Compound, Symmetry, System, Theory, Bader charge of B (one atom 3.9 Å from the defect's centre) [e], Bader charge of B (one atom 4.1 Å from the defect's centre) [e]
h-BN, P63/mmc, "Mg on B's site next to Si on B's site, at the measured lattice, charge 0", r2SCAN meta-GGA, 2.21, 2.21